Simulation summary

[r²SCAN] orthorhombic zinc metatitanate (ZnTiO3) (Cmc21) (remark: signs depend on the cell's orientation): Pockels coefficient (r42) = 39.9 pm/V, Pockels coefficient (r51) = 23.5 pm/V, Pockels coefficient (r33) = 15.4 pm/V, Pockels coefficient (r23) = 7.81 pm/V, Pockels coefficient (r13) = 2.86 pm/V